Crystal & System & Method & Remark & Result \\
\hline
reaction acac* → CH3C(CH)O* + CH3CO* on Al/Cu-terminated η2-CuAl(001) (axes b < c < a) & acac: acetylacetonate & rev-vdW-DF2 & this method missed its lab check & forward activation barrier from the adsorbed reactant 0.48 eV \\
Ir(Me-amd)(CO)₂* → Ir(CH₃NC(CH₃)NCH₂)(CO)₂* + H* on Ir(111) with 5.6 NH nm⁻² preadsorbed & 1.61 nm² cell, Me-amd: N,N'-dimethylacetamidinate & rev-vdW-DF2 & this method missed its lab check on clean surfaces' barriers; the layer has a lower arrangement that the search missed; the layer rearranges into a higher form than its reference, and a lower one may exist; the search may have missed a lower arrangement of the layer & forward activation barrier from the adsorbed reactant 0.84 eV; transition-state energy referenced to the vapor-phase reactant -1.59 eV; TS energy shift, covered minus clean surface, gas-referenced 1.33 eV \\